DFT results

crystal; space group; theory; result
BiCrIrO6; P42nm; r2SCAN+U; total DOS at the Fermi energy calculated with SOC 0.09 per eV per atom
UBe13; Fm-3c; r2SCAN meta-GGA; total DOS at the Fermi energy calculated with SOC 0.24 per eV per atom
Ca1 Ge2 Pd1 Pt1; P4/nmm; r2SCAN meta-GGA; total DOS at the Fermi energy calculated with SOC 0.42 per eV per atom
Mn2 Sn1 Ti1; P4/mmm; r2SCAN meta-GGA; total DOS at the Fermi energy calculated with SOC 0.67 per eV per atom
Sc12Ni6Au; Im-3; r2SCAN meta-GGA; total DOS at the Fermi energy calculated with SOC 0.92 per eV per atom
BaHf4Te8; R-3m; r2SCAN+rVV10; total DOS at the Fermi energy calculated with SOC 0.34 per eV per atom
Au1 Sb3 Ti5; P63/mcm; r2SCAN meta-GGA; total DOS at the Fermi energy calculated with SOC 0.44 per eV per atom
Bi4 Sc5 Te1; I4/m; r2SCAN+rVV10; total DOS at the Fermi energy calculated with SOC 0.31 per eV per atom
In4 Sn1; C2/m; r2SCAN meta-GGA; total DOS at the Fermi energy calculated with SOC 0.43 per eV per atom
Al4 Ba2 Ir1 Pd1; Amm2; r2SCAN meta-GGA; total DOS at the Fermi energy calculated with SOC 0.56 per eV per atom
V1 W1 Zr1; Imma; r2SCAN meta-GGA; "total DOS at the Fermi energy calculated with SOC 1.16 per eV per atom; atomization energy per atom with SOC 6.00 eV per atom"
Cr1 La5 Pb3; P-62m; r2SCAN meta-GGA; total DOS at the Fermi energy calculated with SOC 0.73 per eV per atom
Au1 In1 Mg4; Pmmm; r2SCAN meta-GGA; total DOS at the Fermi energy calculated with SOC 0.36 per eV per atom
Co1 Pt2 Zr1; P4/mmm; r2SCAN meta-GGA; "total DOS at the Fermi energy calculated with SOC 0.25 per eV per atom; atomization energy per atom with SOC 5.93 eV per atom"
CsHgZnF6; Imma; r2SCAN meta-GGA; total DOS at the Fermi energy calculated with SOC 0.29 per eV per atom
As3 S2 Sn1 Y6; C2/m; r2SCAN meta-GGA; total DOS at the Fermi energy calculated with SOC 0.23 per eV per atom
S4 Se2 Ta2 V1; R3m; r2SCAN+rVV10; total DOS at the Fermi energy calculated with SOC 0.39 per eV per atom
Ag1 Au1 Sr1; P-6m2; r2SCAN meta-GGA; total DOS at the Fermi energy calculated with SOC 0.33 per eV per atom
Ca2Pt4AgGa3; P-4m2; r2SCAN meta-GGA; total DOS at the Fermi energy calculated with SOC 0.37 per eV per atom
Ba2 Ga1 Mg3 Sn4; P-4m2; r2SCAN meta-GGA; total DOS at the Fermi energy calculated with SOC 0.23 per eV per atom
Au1 Cu2 Mg1; Pmmn; r2SCAN meta-GGA; total DOS at the Fermi energy calculated with SOC 0.27 per eV per atom
Br6 Cu1 K1 Os1; P312; r2SCAN+rVV10; total DOS at the Fermi energy calculated with SOC 0.35 per eV per atom
Ir4 La1 Mg1; F-43m; r2SCAN meta-GGA; "total DOS at the Fermi energy calculated with SOC 1.04 per eV per atom; atomization energy per atom with SOC 5.68 eV per atom"
Cu2 Pt8 Rh3; P-1; r2SCAN meta-GGA; "total DOS at the Fermi energy calculated with SOC 1.34 per eV per atom; atomization energy per atom with SOC 5.03 eV per atom"
Au3 Ca1 Sb2; Immm; r2SCAN meta-GGA; total DOS at the Fermi energy calculated with SOC 0.28 per eV per atom
Pt1 Sn1 Sr1; P-62m; r2SCAN meta-GGA; total DOS at the Fermi energy calculated with SOC 0.44 per eV per atom
Pd3 Sn2 Sr2; C2/m; r2SCAN meta-GGA; total DOS at the Fermi energy calculated with SOC 0.30 per eV per atom
Ba6Au2HI3; C2/m; r2SCAN+rVV10; total DOS at the Fermi energy calculated with SOC 0.13 per eV per atom
YIr3Cu2; P6/mmm; r2SCAN meta-GGA; "total DOS at the Fermi energy calculated with SOC 0.64 per eV per atom; atomization energy per atom with SOC 5.52 eV per atom"
Pd4 Sn1 Ti1; C2/m; r2SCAN meta-GGA; total DOS at the Fermi energy calculated with SOC 0.53 per eV per atom
CuAuZnAl; F-43m; r2SCAN meta-GGA; total DOS at the Fermi energy calculated with SOC 0.18 per eV per atom
Bi4 La5 Se1; Immm; r2SCAN+rVV10; total DOS at the Fermi energy calculated with SOC 0.32 per eV per atom